Calculated properties

r²SCAN+D4 gives NO (P21/m) a density of 1.71 g/cm3 and a decomposition energy (negative if stable) of 453 meV/atom. In experiments on NO (solid, P21/c), the density is 1.58 g/cm³ (corrected to 0 K). optB86b-vdW predicts that rhombohedral tin hexaselenohypodiphosphate (Sn2P2Se6) (R-3) has a density of 4.72 g/cm3 and a decomposition energy (negative if stable) of 31 meV/atom. Experiment gives Sn2P2Se6 (P21/c) a density of 5.056 g/cm³ (single crystal, calculated from X-ray cell). r²SCAN+U predicts that monoclinic NaCoF4 (P2_1/c) has a density of 3.50 g/cm3 and a decomposition energy (negative if stable) of -28 meV/atom. optB86b-vdW gives trigonal Pb2CdBr6 (P-3) a density of 5.81 g/cm3 and a decomposition energy (negative if stable) of 24 meV/atom. DFT-r2SCAN gives tetragonal yttrium titanium oxysulfide (Y2Ti2O5S2) (I4/mmm) a density of 4.25 g/cm3, a decomposition energy (negative if stable) of -35 meV/atom and an E_coh of 6.62 eV atom⁻¹. DFT-r2SCAN predicts that trigonal WB3P5 (P3m1) has a density of 5.18 g/cm3, a decomposition energy (negative if stable) of 32 meV/atom and an E_coh of 5.26 eV atom⁻¹. DFT-r2SCAN predicts that Li3Ga7 (R-3m) has a density of 4.82 g/cm3, a decomposition energy (negative if stable) of 27 meV/atom, an E_coh of 2.70 eV atom⁻¹ and a N(EF) of 0.37 per eV per atom. DFT-PBE predicts that trigonal Cr2SbO6 (P-31c) has a density of 5.67 g/cm3, a decomposition energy (negative if stable) of 117 meV/atom, an E_coh of 4.89 eV atom⁻¹ and a N(EF) of 0.53 per eV per atom.